DFT results

[DFT (r2SCAN)] CrTi5N6 (space group C2/m) (remark: not the ground state): magnetic moment per atom = 0.23 Bohr magnetons per atom
[hybrid DFT (HSE06)] plutonium(III) chloride (PuCl3) (space group P63/m): magnetic moment per atom = 1.25 Bohr magnetons per atom